Computed values

Q: What does DFT-LDA give for the P42/nmc tetragonal modification of ZrO2 (coherent with the (011) plane of the polar phase at -2% biaxial strain, in its own most stable orientation) (remark: the same calculation in r2SCAN+rVV10 missed its lab check)?
A: The total energy difference with respect to the Pca2_1 ferroelectric film is -8.8 meV per formula unit.

Task: estimate the r²SCAN result for monoclinic (P21/c) Hf0.5Zr0.5O2 with Gd on 12.5% of the cation sites and compensating vacancies on 3.12% of the O sites (clamped to the polar phase's (001) plane at 0% biaxial strain, in its own lowest orientation, one quasi-random Hf14Zr14Gd4O62 cell) (remark: not checked against measurements).
Answer: total energy difference with respect to the Pca2_1 ferroelectric film -18.5 meV per formula unit

Q: What does HSE06 on r²SCAN+rVV10 geometries give for monoclinic (P21/c) HfO2 with Ba on 6.25% of the cation sites and compensating vacancies on 3.12% of the O sites (clamped to the polar phase's (111) plane at +2% biaxial strain, in its own lowest orientation, one quasi-random Hf30Ba2O62 cell) (remark: not checked against measurements; the monoclinic phase is strongly distorted)?
A: The total energy difference with respect to the Pca2_1 ferroelectric film is -0.9 meV per formula unit.

Task: estimate the r²SCAN+rVV10 result for antipolar Pbca-Hf0.5Zr0.5O2 with 6.25% of the host cations replaced by lutetium and 1.56% of the oxygen sites left vacant to compensate (ε_xx = ε_yy = 0% referred to the polar phase's (001) plane, this phase's own lowest-energy orientation, one SQS realization, Hf15Zr15Lu2O63) (remark: not checked against measurements).
Answer: total energy difference with respect to the Pca2_1 ferroelectric film -11.9 meV per formula unit

Task: estimate the r²SCAN+rVV10 result for non-polar orthorhombic (Pbcn) HfO2 with uncompensated vacancies on 3.12% of the O sites (lattice-matched to the (111) plane of the polar phase at +2% biaxial strain, in its own lowest-energy orientation, Hf32O62 supercell) (remark: not checked against measurements).
Answer: total energy difference with respect to the Pca2_1 ferroelectric film 71.9 meV per formula unit

Task: estimate the HSE06 on r²SCAN+rVV10 geometries result for scandium-doped HfO2 in the polar Pca2_1 phase, Sc on 12.5% of cation sites with compensating V_O on 3.12% of O sites (ε_xx = ε_yy = 0% referred to the polar phase's (001) plane, this phase's own lowest-energy orientation, one SQS realization, Hf28Sc4O62) (remark: not checked against measurements).
Answer: total energy difference with respect to the Pca2_1 ferroelectric film 0.0 meV per formula unit

Task: estimate the GGA-PBEsol result for antipolar Pbca-Hf0.5Zr0.5O2 with 3.12% of the host cations replaced by strontium and 1.56% of the oxygen sites left vacant to compensate (ε_xx = ε_yy = -1% referred to the polar phase's (111) plane, this phase's own lowest-energy orientation, one SQS realization, Zr16Hf15SrO63) (remark: not checked against measurements).
Answer: total energy difference with respect to the Pca2_1 ferroelectric film -16.8 meV per formula unit

Task: estimate the DFT-LDA result for polar orthorhombic (Pca21) Hf0.5Zr0.5O2 with Sc on 12.5% of the cation sites and compensating vacancies on 3.12% of the O sites (clamped to the polar phase's (001) plane at -2% biaxial strain, in its own lowest orientation, one quasi-random Hf14Zr14Sc4O62 cell) (remark: not checked against measurements; the polar phase is strongly distorted).
Answer: total energy difference with respect to the Pca2_1 ferroelectric film -25.0 meV per formula unit

Task: estimate the HSE06 on r²SCAN+rVV10 geometries result for non-polar orthorhombic (Pbcn) Hf0.5Zr0.5O2 (clamped to the polar phase's (101) plane at +2% biaxial strain, in its own lowest orientation, one quasi-random Hf16Zr16O64 cell) (remark: not checked against measurements).
Answer: total energy difference with respect to the Pca2_1 ferroelectric film 15.5 meV per formula unit

Q: What does r²SCAN give for Ce-doped polar orthorhombic Hf0.5Zr0.5O2 (Pca2₁) with Ce on 12.5% of cation sites (ε_xx = ε_yy = +2% referred to the polar phase's (001) plane, this phase's own lowest-energy orientation, one SQS realization, Hf14Zr14Ce4O64) (remark: not checked against measurements)?
A: The total energy difference with respect to the Pca2_1 ferroelectric film is -12.8 meV per formula unit.

Q: What does r²SCAN give for yttrium-doped HfO2 in the polar Pca2_1 phase, Y on 6.25% of cation sites with compensating V_O on 1.56% of O sites (ε_xx = ε_yy = -2% referred to the polar phase's (111) plane, this phase's own lowest-energy orientation, one SQS realization, Hf30Y2O63) (remark: not checked against measurements)?
A: The total energy difference with respect to the Pca2_1 ferroelectric film is -0.7 meV per formula unit.

Task: estimate the GGA-PBEsol result for polar orthorhombic (Pca21) ZrO2 with Nd on 6.25% of the cation sites and compensating vacancies on 1.56% of the O sites (clamped to the polar phase's (111) plane at -2% biaxial strain, in its own lowest orientation, one quasi-random Zr30Nd2O63 cell) (remark: not checked against measurements).
Answer: total energy difference with respect to the Pca2_1 ferroelectric film -0.7 meV per formula unit

Q: What does GGA-PBEsol give for lanthanum-doped ZrO2 in the polar Pca2_1 phase, La on 12.5% of cation sites with compensating V_O on 3.12% of O sites (ε_xx = ε_yy = 0% referred to the polar phase's (111) plane, this phase's own lowest-energy orientation, one SQS realization, Zr28La4O62) (remark: not checked against measurements; the polar phase is strongly distorted; the best-oriented polar phase is strongly distorted)?
A: The total energy difference with respect to the Pca2_1 ferroelectric film is 0.0 meV per formula unit.

Q: What does HSE06 on r²SCAN+rVV10 geometries give for monoclinic (P21/c) HfO2 with Ce on 12.5% of the cation sites (clamped to the polar phase's (001) plane at 0% biaxial strain, in its own lowest orientation, one quasi-random Hf28Ce4O64 cell) (remark: not checked against measurements)?
A: The total energy difference with respect to the Pca2_1 ferroelectric film is -30.4 meV per formula unit.

Task: estimate the DFT-LDA result for polar orthorhombic (Pca21) HfO2 with Sn on 6.25% of the cation sites (clamped to the polar phase's (001) plane at 0% biaxial strain, in its own lowest orientation, one quasi-random Hf30Sn2O64 cell) (remark: not checked against measurements).
Answer: total energy difference with respect to the Pca2_1 ferroelectric film 0.0 meV per formula unit

Q: What does HSE06 on r²SCAN+rVV10 geometries give for antipolar Pbca-Hf0.5Zr0.5O2 with 3.12% of the host cations replaced by barium and 1.56% of the oxygen sites left vacant to compensate (ε_xx = ε_yy = +2% referred to the polar phase's (001) plane, this phase's own lowest-energy orientation, one SQS realization, Zr16Hf15BaO63) (remark: not checked against measurements)?
A: The total energy difference with respect to the Pca2_1 ferroelectric film is -20.3 meV per formula unit.

Q: What does HSE06 on r²SCAN+rVV10 geometries give for barium-doped Hf0.5Zr0.5O2, monoclinic P21/c polymorph, 6.25% cation-site substitution, 3.12% of O sites vacant as compensation (ε_xx = ε_yy = 0% referred to the polar phase's (001) plane, this phase's own lowest-energy orientation, one SQS realization, Hf15Zr15Ba2O62) (remark: not checked against measurements)?
A: The total energy difference with respect to the Pca2_1 ferroelectric film is -28.4 meV per formula unit.

Task: estimate the r²SCAN+rVV10 result for antipolar orthorhombic Pbca ZrO2 with 1.56% uncompensated O vacancies on the O sites (lattice-matched to the (001) plane of the polar phase at -2% biaxial strain, in its own lowest-energy orientation, Zr32O63 supercell) (remark: not checked against measurements).
Answer: total energy difference with respect to the Pca2_1 ferroelectric film -42.5 meV per formula unit

Q: What does GGA-PBEsol give for antipolar orthorhombic (Pbca) HfO2 (clamped to the polar phase's (101) plane at +3% biaxial strain, in its own lowest orientation) (remark: not checked against measurements)?
A: The total energy difference with respect to the Pca2_1 ferroelectric film is -7.9 meV per formula unit.

Q: What does DFT-LDA give for gadolinium-doped ZrO2 in the polar Pca2_1 phase, Gd on 12.5% of cation sites with compensating V_O on 3.12% of O sites (ε_xx = ε_yy = 0% referred to the polar phase's (001) plane, this phase's own lowest-energy orientation, one SQS realization, Zr28Gd4O62) (remark: not checked against measurements; a more distorted form of the stress-free polar phase is lower)?
A: The total energy difference with respect to the Pca2_1 ferroelectric film is 0.0 meV per formula unit.

Task: estimate the HSE06 on r²SCAN+rVV10 geometries result for antipolar Pbca-ZrO2 with 6.25% of the host cations replaced by magnesium and 3.12% of the oxygen sites left vacant to compensate (ε_xx = ε_yy = +2% referred to the polar phase's (001) plane, this phase's own lowest-energy orientation, one SQS realization, Zr30Mg2O62) (remark: not checked against measurements).
Answer: total energy difference with respect to the Pca2_1 ferroelectric film -8.5 meV per formula unit

Q: What does r²SCAN give for gallium-doped ZrO2 in the polar Pca2_1 phase, Ga on 6.25% of cation sites with compensating V_O on 1.56% of O sites (ε_xx = ε_yy = -1% referred to the polar phase's (111) plane, this phase's own lowest-energy orientation, one SQS realization, Zr30Ga2O63) (remark: not checked against measurements; the polar phase is strongly distorted; the best-oriented polar phase is strongly distorted)?
A: The total energy difference with respect to the Pca2_1 ferroelectric film is 0.0 meV per formula unit.

Q: What does r²SCAN+rVV10 give for antipolar Pbca-HfO2 with 6.25% of the host cations replaced by calcium and 3.12% of the oxygen sites left vacant to compensate (ε_xx = ε_yy = +2% referred to the polar phase's (111) plane, this phase's own lowest-energy orientation, one SQS realization, Hf30Ca2O62) (remark: not checked against measurements)?
A: The total energy difference with respect to the Pca2_1 ferroelectric film is -11.4 meV per formula unit.

Task: estimate the GGA-PBEsol result for antipolar Pbca-Hf0.5Zr0.5O2 with 6.25% of the host cations replaced by erbium and 1.56% of the oxygen sites left vacant to compensate (ε_xx = ε_yy = 0% referred to the polar phase's (111) plane, this phase's own lowest-energy orientation, one SQS realization, Hf15Zr15Er2O63) (remark: not checked against measurements).
Answer: total energy difference with respect to the Pca2_1 ferroelectric film -10.4 meV per formula unit